First-principles data

gas-phase dissociative ionization e⁻ + HfCl2(NEt2) → HfCl(NEt2) + Cl⁺ + 2 e⁻
functional: PBE0-D3(BJ)//ωB97X-D3(BJ)
remark: not checked against measurements; the spin-orbit correction may lower a closed shell slightly too much
reaction threshold energy from thermochemistry at 0 K: 18.24 eV

the gas-phase dissociative ionization e⁻ + AlCl3(py) → AlCl3 + pyridine⁺ + 2 e⁻, py: pyridine
functional: PBE0-D3(BJ)//ωB97X-D3(BJ)
remark: not checked against measurements
reaction threshold energy from thermochemistry at 0 K: 10.71 eV

dissociative attachment of a free electron to TaI₄ (gas phase, products TaI₃⁻ and I)
functional: CCSD(T)//ωB97X-D3(BJ)
remark: not checked against measurements
reaction threshold energy from thermochemistry at 0 K: 1.11 eV

gas-phase dissociative ionization e⁻ + AlH3(NCMe) → AlH3⁺ + MeCN + 2 e⁻, NCMe: acetonitrile
functional: ωB97M-V//ωB97X-D3(BJ)
remark: not checked against measurements
reaction threshold energy from thermochemistry at 0 K: 11.23 eV

the gas-phase dissociative ionization e⁻ + TiCl3(NEtMe) → TiCl3⁺ + NEtMe + 2 e⁻
functional: r2SCAN-D4//ωB97X-D3(BJ)
remark: not checked against measurements
reaction threshold energy from thermochemistry at 0 K: 11.85 eV

the gas-phase ion-pair formation e⁻ + WF4Cl → WF3Cl⁺ + F⁻ + e⁻
functional: r2SCAN-D4//ωB97X-D3(BJ)
remark: not checked against measurements
reaction threshold energy from thermochemistry at 0 K: 10.06 eV

the gas-phase dissociative ionization e⁻ + GeHCl → GeCl⁺ + H + 2 e⁻
functional: r2SCAN-D4//ωB97X-D3(BJ)
remark: not checked against measurements
reaction threshold energy from thermochemistry at 0 K: 10.19 eV

Br⁺ fragment ion production via e⁻ + FeBr₂(CO) → FeBr(CO) + Br⁺ + 2e⁻ in the gas phase
functional: ωB97M-V//ωB97X-D3(BJ)
remark: not checked against measurements
reaction threshold energy from thermochemistry at 0 K: 14.73 eV